First-principles data

Compound  Space group  experiment  Theory  Enthalpy of formation [eV/atom]
cristobalite SiO2  P4_12_12, No. 92  formation enthalpy -909.5 kJ/mol, or -3.142 eV/atom (α-cristobalite, 298 K)  r2SCAN0  -3.10
V6O5F19  Cm, No. 8  -  r2SCAN+U+rVV10  -2.73
Ba3Ca2Si2N6  C2/c, No. 15  -  r2SCAN meta-GGA  -1.23
antiperovskite Co3SnC  -  -  r2SCAN meta-GGA  0.15
LiSiBO4  I-4  -  r2SCAN meta-GGA  -2.77
Cu2HgSnTe4  I-42m, No. 121  -  r2SCAN meta-GGA  -0.19
MnTiO3-II  -  MnTiO3 (R-3): formation enthalpy -1358.5 kJ/mol, or -2.8161 eV/atom (298 K)  r2SCAN+U  -2.80
Fe5B2  Cmmm, No. 65  -  r2SCAN meta-GGA  -0.19